* Y4Sc3 (I4/mmm), (100) surface, 8.5 Å film: r²SCAN work function φ 3.12 eV